Calculated properties

Sr2SnSeS3 (space group Ama2), holes by r²SCAN + SOC → thermoelectric power at 600 K and a carrier density of 1e+18 cm⁻³ 673 uV/K, thermoelectric power at 600 K and a carrier density of 1e+19 cm⁻³ 475 uV/K, thermoelectric power at 600 K and a carrier density of 1e+20 cm⁻³ 280 uV/K, thermoelectric power at 600 K and a carrier density of 1e+21 cm⁻³ 99 uV/K